Simulation summary

Calculations on off-center Ni on Ti's site in TiSi2 (Cmcm) with DFT (r2SCAN) (remark: not checked against measurements) yield a ΔEf relative to the most stable Ni site (Ti-rich limit set by E_f = 0 for a native defect) of 3.26 eV, a ΔEf relative to the most stable Ni site (Si-rich limit set by E_f = 0 for a native defect) of 0.00 eV and a formation energy above that of the most favorable Ni site, for chemical potentials at the middle of their allowed range of 1.43 eV.